DFT results

Formula, Space group, Case, Functional, Remark, Result, observed
Ga4S3Te, -, two-dimensional crystal, PW91, doubtful, electron affinity 4.36 eV, -
monoclinic HfSe3TaTe, Pm, -, r2SCAN+D3(BJ), -, E_form -1.05 eV/atom, -
orthorhombic Cr2GaNb, Ama2, -, PBEsol, doubtful, ΔH_mix relative to Cr3Ga (Pm-3n) and Nb3Ga (Pm-3n) 75.06 meV per atom, -
rhombohedral BrPZn2, R3m, "two-dimensional crystal, 4 ML", revPBE+D3(BJ), doubtful, electron work function 4.09 eV, -
trigonal S4SeSn4Te3, P3m1, "two-dimensional crystal, 1-layer", PBEsol, doubtful: it includes the strain energy of another functional's geometry, E_form -0.21 eV/atom, -
trigonal Co2NiSi6, P-3m1, -, LDA, -, cell volume per atom 12.4 Å³ per atom, -
hexagonal manganese antimonide, P6_3/mmc, "(10-10)-oriented surface, 13.8 Å thick film", PBEsol, -, surface energy per unit area 1.03 J m-2, -
InGaS2, R3m, -, LDA, -, calculated energy gap 0.83 eV, -
hexagonal CCa2P2Sc2, P-6m2, -, r2SCAN, -, N(E) within ~0.4 eV of E_F 0.123 states/eV per atom, -
tetragonal CaCuO2, P4/mmm, "neutral Ca-on-Cu antisite, 32-atom simulation cell", PBE+U, -, N(E) within ~0.4 eV of E_F 0.158 states/eV per atom, -
orthorhombic calcium plumbate, Pbam, "(010)-oriented surface, 19.8 Å thick film", HSE06@PBE, -, electron affinity 3.50 eV, -
monoclinic GeSSe, P2/m, "two-dimensional crystal, 1-layer", PBE+D3(BJ), -, mean NN distance 2.469 Å; vertical distance between the top and bottom atoms 3.091 Å; a 3.508 Å; lattice parameter b 6.055 Å, -
In3AlP4, Pmm2, -, PET-OMat-S (machine-learned potential), -, cell volume per atom 24.9 Å³ per atom, -
hexagonal HfN2W, P-6, -, MACE-MPA-0 (machine-learned potential), -, E_form -0.79 eV/atom, -
orthorhombic Ge3Si5W4, Amm2, "Sn on the Ge site (site 2 of 3), 1-in-6 replacement", r2SCAN+SOC, doubtful: it includes the strain energy of another functional's geometry, ΔE_sub 1.18 eV, -
vacancy-ordered double perovskite Rb2TeCl6, Fm-3m, "(111) surface, 6.1 Å film", r2SCAN, -, surface energy per unit area 0.08 J m-2, -
2H-SSeW, -, "Sb on the Se site, 1-in-8 replacement", PBE+D3(BJ), -, ΔE_sub 2.16 eV, -
YAlO3, R-3c, "(11-20) surface, 8.0 Å film", PBE, -, mean NN distance 1.948 Å; vertical distance between the film's topmost and bottommost nuclei 7.211 Å; minimum atomic pair distance r_min 1.839 Å, -
cubic hafnium oxysulfide, P2_13, "(001)-oriented surface, 5.6 Å thick film", PBEsol, -, VBM depth below vacuum 5.74 eV, -
cubic rubidium bromide, Pm-3m, "(110)-oriented surface, 5.6 Å thick film", HSE06@PBE, -, calculated energy gap 4.87 eV, "bulk RbBr (rocksalt, Fm-3m): band gap = 7.4 eV"
monoclinic Si4TaTi, P2_1/m, "(010)-oriented surface, 3.6 Å thick film", PBE, -, N(E) within ~0.2 eV of E_F 0.557 states/eV per atom, -
monoclinic GeSi5Sn2, Cm, "neutral Sn-site vacancy (site 3 of 4), 48-atom simulation cell", PBEsol, doubtful, net spin magnetization integrated over the cell 0.398 μ_B; max. atomic spin moment m_s 0.031 μ_B, -
HfSiC2, P3m1, "(11-20) surface, 8.3 Å film", HSE06@PBE, -, VBM depth below vacuum 4.02 eV, -
rhombohedral silver bifluoride, R-3m, "(11-20)-oriented surface, 7.4 Å thick film", HSE03, -, calculated lowest direct bandgap 3.598 eV, -